1. chromium monoboride (P63/mmc): LDA density of states within about 0.2 eV of the Fermi level 0.669 states/eV per atom, mean Fermi velocity 2.858 10⁵ m/s
2. C6H14Fe2N4O4Te2 (P-1): HSE06+D3 calculated smallest direct gap 2.276 eV, hole mass (harmonic mean over directions) 1.794 m_e
3. Mg5HgS4Se2 (P3m1), -3% biaxial strain in the (11-20) plane: HSE06 onset of strong absorption (10 per μm) 4.327 eV, reflectance at 589 nm 14.72 %, refractive index at 589 nm 2.245, extinction coefficient at 589 nm 0.004, refractive index at 193 nm 2.826, extinction coefficient at 193 nm 0.874
4. Y2RuZnC (P4/mmm), (100) in-plane biaxial strain of +1%: GGA-PBEsol density of states within about 0.2 eV of the Fermi level 0.318 states/eV per atom, energy relative to the unstrained cell 3.947 meV/atom, mean in-plane stress, positive in tension 3.365 GPa